Calculated properties

Within PBEsol, Au₃VTe₄ (space group P-43m) is found to have a hole mass (harmonic mean over directions) of 0.268 m_e, a shear modulus (Hill average) of 14.43 GPa, a Young's modulus (Hill average) of 37.11 GPa, an elastic constant C11 of 48.68 GPa and an elastic constant C12 of 18.94 GPa. Ga4Te2SeS (space group R3m) was studied in r2SCAN+D3(BJ), where its hole mass (harmonic mean over directions) equals 0.323 m_e. Mo₄Se₅STe₂ (space group P1) was studied in rVV10, where its hole mass (harmonic mean over directions) equals 1.091 m_e. AgBSe₂ (space group I-42d) was studied in OFR2 (remark: doubtful), where its hole mass (harmonic mean over directions) equals 0.363 m_e.